Computed values

transition-state theory on optB88-vdW//r²SCAN+rVV10 gives trimethylgallium adsorbed on a full inhibitor layer of butanethiol (bound by BuSH + OH* → C4H9S* + H2O; 3.3 per nm²) on amorphous HfO2 with 6.7×10¹⁴ OH/cm² (1.19 nm² periodic slab model) (remark: not checked against measurements; one patch of a glass that a learned potential made; with estimated vibrations) a kB T² d ln k_des/dT for molecular desorption at 250 °C of 1.01 eV, a log10 k_des (k_des in s⁻¹) for desorption of the intact molecule at 150 °C of 7.9, a log10 k_des (k_des in s⁻¹) for desorption of the intact molecule at 250 °C of 10.2 and a log10 k_des (k_des in s⁻¹) for desorption of the intact molecule at 350 °C of 11.8.
transition-state theory on r²SCAN+rVV10 gives tetrakis(dimethylamido)hafnium adsorbed on a full inhibitor layer of benzenethiol (bound by PhSH → C6H5S* + ½ H2; 1.9 per nm²) on bare (0001) face of ruthenium (1.57 nm² supercell, gas pressure 10 Pa) (remark: not checked against measurements; with estimated vibrations) a common logarithm of the fraction of sites occupied by the intact molecule at equilibrium at 250 °C, disregarding reactions of -7.4.
rev-vdW-DF2//r²SCAN+rVV10 predicts that RuO4 adsorbed on a full inhibitor layer of acetic acid (bound by AcOH → C2H3O2* + ½ H2; 5.6 per nm²), less one molecule per cell, on clean (100)-oriented TiN surface (1.78 nm² periodic slab model) (remark: not checked against measurements; its electronic state is in doubt) has an E_ads of the molecule (negative = bound) of -4.29 eV.
optB88-vdW//r²SCAN+rVV10 predicts that the reaction HfCl4 → HfCl4* (between the inhibitors) at a full inhibitor layer of phenylphosphonic acid (bound by PhPO3H2 → PC6H6O3* + ½ H2; 4.7 per nm²), less one molecule per cell, on bare Cu(111) (1.48 nm² cell) (remark: not checked against measurements; the inhibitors move aside, over an unknown barrier) has a reaction energy to the adsorbed products, relative to the separated reactants of -2.03 eV.
optB88-vdW//r²SCAN+rVV10 predicts that dicarbonyl(methylcyclopentadienyl)(nitrosyl)molybdenum adsorbed on a full inhibitor layer of butanethiol (bound by BuSH → C4H9S* + ½ H2; 6.1 per nm²) on bare (110) face of tungsten (1.48 nm² periodic slab model) (remark: not checked against measurements) has an E_ads of the molecule (negative = bound) of -0.58 eV.
r²SCAN+rVV10 predicts that the reaction Ru(EtCp)(dmpd) → C14H19Ru* + H* (by C-H scission; Ru(EtCp)(dmpd) = (2,4-dimethylpentadienyl)(ethylcyclopentadienyl)ruthenium) on amorphous WO3 with 4.1 OH per nm² (a model of tungsten's native oxide) (1.46 nm² cell) (remark: not checked against measurements; its electronic state is in doubt; one patch of a glass that a learned potential made) has a reaction energy from the separated reactants to the adsorbed products, with the surface annealed of 0.01 eV.
transition-state theory on HSE06-D3(BJ)//r²SCAN+rVV10 predicts that MoO2Cl2 adsorbed on a full inhibitor layer of benzoic acid (bound by PhCOOH + OH* → C7H5O2* + H2O; 3.4 per nm²), less one molecule per cell, on amorphous SiO2 with 4.1×10¹⁴ OH/cm² (1.45 nm² periodic slab model) (remark: not checked against measurements; one patch of a glass that a learned potential made; the slab has a lower form; with estimated vibrations) has a kB T² d ln k_des/dT for molecular desorption at 400 °C of 1.04 eV.
optB88-vdW//r²SCAN+rVV10 predicts that the reaction O-H* + Ru(EtCp)2 → O-Ru(EtCp)* + EtCpH (Ru(EtCp)2 = bis(ethylcyclopentadienyl)ruthenium) at a full inhibitor layer of (dimethylamino)trimethylsilane (bound by SiMe3(NMe2) + H* → SiC3H9* + C2H7N; 2.8 per nm²) on wurtzite-type CoO(0001) surface with a bridging OH coverage of 5.7 nm⁻² (model of the native oxide of Co) (1.40 nm² periodic slab model) (remark: not checked against measurements; from a constrained structure, not a true saddle; this method nearly closes the oxide's gap) has an apparent barrier (transition state vs. separated reactants) of 4.78 eV, an Ea from the adsorbed state of 5.60 eV and a shift of the transition-state energy by the inhibitor, inhibited less uninhibited surface, each at its best site of 4.15 eV.
transition-state theory on r²SCAN+rVV10 predicts that the reaction MoCl5 → MoCl4* + Cl* at a full inhibitor layer of pyridine (bound by pyridine → C5H4N* + ½ H2; 4.2 per nm²), less one molecule per cell, on bare Pt(111) (1.67 nm² cell, gas at 10 Pa) (remark: not checked against measurements; an unconfirmed saddle; the inhibitors move aside, over an unknown barrier; the product can fall back, so it assumes a further step that takes 1 s; with estimated vibrations) has a log10 of the site-normalised net rate (s⁻¹) at 250 °C, parallel reactions not considered of -0.4, a log10 of the site-normalised net rate (s⁻¹) at 400 °C, parallel reactions not considered of -0.2 and a log10 of the site-normalised net rate (s⁻¹) at 550 °C, parallel reactions not considered of -0.3.
ωB97M-V//r²SCAN+rVV10 predicts that the reaction MoO2Br* + H2 → MoHO2* + HBr on amorphous Al2O3 with 7.2 OH per square nanometre, following O-H* + MoO2Br2 → O-MoO2Br* + HBr (1.11 nm² periodic slab model) (remark: not checked against measurements; one patch of a glass that a learned potential made; the slab has a lower form) has an Ea from the adsorbed state of 1.85 eV, an apparent barrier (transition state vs. separated reactants) of 1.72 eV, a reaction energy to the adsorbed products, relative to the separated reactants of 0.90 eV, an overall reaction energy, separated reactants to separated products of 1.22 eV and an energy required to desorb the gaseous product of 0.32 eV.
optB88-vdW//r²SCAN+rVV10 predicts that the reaction Mo(NMe2)4 → C8H23MoN4* + H* (by C-H scission; Mo(NMe2)4 = tetrakis(dimethylamido)molybdenum) on disordered RuO2 on Ru(0001) with an OH density of 3.8 nm⁻² (ruthenium native-oxide model) (1.57 nm² periodic slab model) (remark: r2SCAN+rVV10 missed its lab check on barriers; includes a change of the surface's moments; includes a rearrangement of the surface; its electronic state is in doubt; one patch of a glass that a learned potential made) has an Ea from the adsorbed state of 0.90 eV.
HSE06-D3(BJ)//r²SCAN+rVV10 gives the reaction Ru(acac)2* + H2 → RuH(acac)* + Hacac on amorphous Si3N4 with 4.3 NH2 and 4.3 NH per nm², carrying the product of N-H* + Ru(acac)3 → N-Ru(acac)2* + Hacac (2.33 nm² periodic slab model) (remark: not checked against measurements; a higher saddle may lie on the way; an approximate top, which may be no true saddle; its edge-sharing tetrahedra may be unusually reactive; one patch of a glass that a learned potential made; the slab has a lower form) an Ea from the adsorbed state of 1.19 eV and an apparent barrier (transition state vs. separated reactants) of 1.08 eV.
r²SCAN+rVV10 gives the reaction Ru(tmm)(CO)3 → C7H5O3Ru* + H* (by C-H scission, on the surface's metal atoms; Ru(tmm)(CO)3 = tricarbonyl(trimethylenemethane)ruthenium) on Mo(110), with half a layer of O in threefold hollows (2×1) (1.12 nm² cell) (remark: not checked against measurements) a reaction energy to the adsorbed products, relative to the separated reactants of -1.06 eV.
transition-state theory on optB88-vdW//r²SCAN+rVV10 gives HfCl4 adsorbed on a full inhibitor layer of pyridine (bound by pyridine → C5H4N* + ½ H2; 5.2 per nm²), less one molecule per cell, on distorted cubic TaN(100), bare (1.54 nm² periodic slab model) (remark: not checked against measurements; its electronic state is in doubt; the ideal slab's distortion is peculiar to this cell; with estimated vibrations) a kB T² d ln k_des/dT for molecular desorption at 250 °C of 1.84 eV, a log10 k_des (k_des in s⁻¹) for desorption of the intact molecule at 150 °C of -3.9, a log10 k_des (k_des in s⁻¹) for desorption of the intact molecule at 250 °C of 0.3 and a log10 k_des (k_des in s⁻¹) for desorption of the intact molecule at 350 °C of 3.1.